Calculated properties

Ru(0001)-p(2×2)-O (θ = 1/4, hcp sites), surface Ru atom (bonded to 9 Ru, and to O of the adsorbate; 1.1 Å below the adsorbate-free surface's top heavy atom) beside intact adsorbed AlMe2(OiPr), areal coverage of 0.99 per square nanometer; r²SCAN+rVV10; shortest Ru-Ru bond distance 2.60 Å; longest Ru-Ru bond distance 2.75 Å; r(Ru_surf–O_ads) 2.16 Å